Calculated properties

With HSE06, we obtain for TiAl3-type InPd3 (at 2.5 GPa) (remark: without LO-TO splitting) a highest optical phonon frequency at Γ of 207 1/cm.

Calculations on Sn3Ge8Pb (P3m1) (-2.25% biaxial strain in the (11-20) plane) with r²SCAN (remark: without LO-TO splitting) yield a highest optical phonon frequency at Γ of 272 1/cm.

With r²SCAN, we obtain for Pt2Sc3Mg (P4/mmm) (remark: without LO-TO splitting) a highest optical phonon frequency at Γ of 305 1/cm.

With SevenNet-0 (machine-learned potential), we obtain for BiAl2Ni3 (P-6m2) (remark: without LO-TO splitting) a highest optical phonon frequency at Γ of 300 1/cm.

With SevenNet-0 (machine-learned potential), we obtain for AlNi2Fe2 (R-3m) (remark: without LO-TO splitting) a highest optical phonon frequency at Γ of 350 1/cm.

With rVV10, we obtain for Sc2Sb2S3Te3 (R-3m) (remark: without LO-TO splitting) a highest optical phonon frequency at Γ of 265 1/cm.

Calculations on Nb2W2C3 (Imm2) with PBEsol (remark: without LO-TO splitting) yield a highest optical phonon frequency at Γ of 734 1/cm.

With PBEsol, we obtain for SnPdAg (Imm2) (remark: without LO-TO splitting) a highest optical phonon frequency at Γ of 166 1/cm.

With HSE06, we obtain for Au2Ni3Y (P6/mmm) (remark: without LO-TO splitting) a highest optical phonon frequency at Γ of 256 1/cm.

Calculations on AlGa3N3Sb (Cm) with PBEsol (remark: without LO-TO splitting) yield a highest optical phonon frequency at Γ of 601 1/cm.

With HSE06, we obtain for NbRb2CsSe3Te (Cm) (remark: without LO-TO splitting) a highest optical phonon frequency at Γ of 324 1/cm.

Calculations on WCa2O5 (C2) with PET-OMAD-S (machine-learned potential) (remark: without LO-TO splitting) yield a highest optical phonon frequency at Γ of 806 1/cm.